At the GGA-PBEsol level, a 2-atom Mo cluster on W(110), with half a layer of O in threefold hollows (2×1) (lowest form found, including any reaction with the surface) (remark: the same calculation in r2SCAN+rVV10 missed its lab check; it reacts with the surface, and a lower structure may well be missing) shows an excess energy per atom relative to the bulk metal of 1.01 eV.
According to GGA-PBEsol, a 1T-PtSe2-monolayer-supported Nb6 cluster (best structure from the search, no reaction with the substrate) (remark: the same calculation in r2SCAN+rVV10 missed its lab check; a much lower form may have been missed; a larger cell may hold a lower, longer shape; rests on an intact structure that is metastable against reacting with the surface; the flat form isn't level) has an excess energy per atom relative to the bulk metal of 2.02 eV and an energy to split into supported clusters of 3 and 3 atoms of 2.31 eV.
According to rev-vdW-DF2, the Zn_2 cluster on α-cristobalite SiO2(101) (2.4 OSiMe3/nm², 2.4 OH/nm²) (best structure from the search, no reaction with the substrate) (remark: the same calculation in r2SCAN+rVV10 missed its lab check; may include a change of the surface itself; an atom lies within the surface; a cluster changed between flat and heaped in this method; the flat form isn't level) has an excess energy per atom relative to the bulk metal of 0.97 eV and an Eb = (E_slab + n E_atom − E_cluster/slab)/n of 0.14 eV.
According to rev-vdW-DF2, a supported cluster of 5 niobium atoms on bare β-Si3N4(0001) (best structure from the search, no reaction with the substrate) (remark: the same calculation in r2SCAN+rVV10 missed its lab check; an atom lies within the surface; a cluster reacted with the surface in this method; the surface is metastable, as it has a lower form; the flat form isn't level) has an excess energy per atom relative to the bulk metal of 0.27 eV.